We ran HISS on B on Si's site next to C on Si's site in β-Si3N4 (space group P63/m) (net spin 0 μB at charge -1 and 1 μB at charge -2) (remark: the pair isn't bound at some charges) and found that its configuration coordinate displacement ΔQ for the -1/-2 transition is 3.41 amu^½ Å and its maximum atomic displacement between charge states -1 and -2 is 0.49 Å.